Computed values

Compound & Space group & Theory & Density ρ [g cm⁻³] & Energy above the convex hull of competing phases [meV atom⁻¹] & experiment \\
\hline
hexagonal NdCsO2 & P63/mmc & r2SCAN+rVV10 & 6.43 & -79 & NdCsO2 (β-RbScO2 type, P-6m2): density = 6.28 g/cm³ (powder) \\